Calculated properties

| crystal | space group | theory | remark | formation energy [eV/atom] |
|---|---|---|---|---|
| TlAlSb2 | P-4m2 | DFT (PBEsol) | - | 0.05 |
| Hf4S5Te3 | Cm, No. 8 | r2SCAN meta-GGA | doubtful: it includes the strain energy of another functional's geometry | -1.47 |
| In2GaAlAs4 | I-4, No. 82 | PET-OMat-S (machine-learned potential) | - | -0.31 |
| GaB3As4 | R3m | DFT (PBEsol) | - | 0.04 |